Within r2SCAN, Y5NiS4 [C2/m, #12] is found to have a σ_abs/V for a small spherical nanoparticle in water at λ = 400–700 nm of 28 μm²/μm³ and a σ_abs/V for a small spherical nanoparticle in water at λ = 700–1350 nm of 11 μm²/μm³.
Within r2SCAN, ThCr2Si2-type TlCo2S2 is found to have a σ_abs/V for a small spherical nanoparticle in water at λ = 400–700 nm of 14 μm²/μm³ and a σ_abs/V for a small spherical nanoparticle in water at λ = 700–1350 nm of 3.8 μm²/μm³.
CaAgAl2 [R-3m, #166] was studied in r2SCAN, where its σ_abs/V for a small spherical nanoparticle in water at λ = 400–700 nm equals 19 μm²/μm³ and its σ_abs/V for a small spherical nanoparticle in water at λ = 700–1350 nm equals 4.6 μm²/μm³.
TiCu4Au [F-43m] was studied in r2SCAN, where its σ_abs/V for a small spherical nanoparticle in water at λ = 400–700 nm equals 13 μm²/μm³ and its σ_abs/V for a small spherical nanoparticle in water at λ = 700–1350 nm equals 4.8 μm²/μm³.
Within r2SCAN, Cu2Si [C2/m, #12] is found to have a σ_abs/V for a small spherical nanoparticle in water at λ = 400–700 nm of 13 μm²/μm³ and a σ_abs/V for a small spherical nanoparticle in water at λ = 700–1350 nm of 4.0 μm²/μm³.
Within r2SCAN, TiIr3Zn2 [Cmmm, #65] is found to have a σ_abs/V for a small spherical nanoparticle in water at λ = 400–700 nm of 8.8 μm²/μm³ and a σ_abs/V for a small spherical nanoparticle in water at λ = 700–1350 nm of 4.9 μm²/μm³.
Sc4GeCBi [Cmcm, #63] was studied in r2SCAN, where its σ_abs/V for a small spherical nanoparticle in water at λ = 400–700 nm equals 13 μm²/μm³ and its σ_abs/V for a small spherical nanoparticle in water at λ = 700–1350 nm equals 5.9 μm²/μm³.
Ir2Si [Fm-3m, #225] was studied in r2SCAN, where its σ_abs/V for a small spherical nanoparticle in water at λ = 400–700 nm equals 26 μm²/μm³ and its σ_abs/V for a small spherical nanoparticle in water at λ = 700–1350 nm equals 1.1 μm²/μm³.
Within r2SCAN, Ca2Ir [I4/mcm, #140] is found to have a σ_abs/V for a small spherical nanoparticle in water at λ = 400–700 nm of 21 μm²/μm³ and a σ_abs/V for a small spherical nanoparticle in water at λ = 700–1350 nm of 9.5 μm²/μm³.
Within r2SCAN, YMnCo4 [F-43m, #216] is found to have a σ_abs/V for a small spherical nanoparticle in water at λ = 400–700 nm of 16 μm²/μm³ and a σ_abs/V for a small spherical nanoparticle in water at λ = 700–1350 nm of 3.6 μm²/μm³.
YMg14Cu [P-6m2] was studied in r2SCAN, where its σ_abs/V for a small spherical nanoparticle in water at λ = 400–700 nm equals 11 μm²/μm³ and its σ_abs/V for a small spherical nanoparticle in water at λ = 700–1350 nm equals 1.8 μm²/μm³.
Within r2SCAN, Cu2InSn [Pmm2, #25] is found to have a σ_abs/V for a small spherical nanoparticle in water at λ = 400–700 nm of 13 μm²/μm³ and a σ_abs/V for a small spherical nanoparticle in water at λ = 700–1350 nm of 2.3 μm²/μm³.
Within r2SCAN, PtZnGa2 [Cmcm] is found to have a σ_abs/V for a small spherical nanoparticle in water at λ = 400–700 nm of 13 μm²/μm³ and a σ_abs/V for a small spherical nanoparticle in water at λ = 700–1350 nm of 4.5 μm²/μm³.
AgAu5 [P4/mmm, #123] was studied in r2SCAN, where its σ_abs/V for a small spherical nanoparticle in water at λ = 400–700 nm equals 34 μm²/μm³ and its σ_abs/V for a small spherical nanoparticle in water at λ = 700–1350 nm equals 0.63 μm²/μm³.
Within r2SCAN, Ca5Al [Cmmm, #65] is found to have a σ_abs/V for a small spherical nanoparticle in water at λ = 400–700 nm of 46 μm²/μm³ and a σ_abs/V for a small spherical nanoparticle in water at λ = 700–1350 nm of 6.5 μm²/μm³.
Within r2SCAN, Li8HgGa2 [R-3m, #166] is found to have a σ_abs/V for a small spherical nanoparticle in water at λ = 400–700 nm of 44 μm²/μm³ and a σ_abs/V for a small spherical nanoparticle in water at λ = 700–1350 nm of 2.8 μm²/μm³.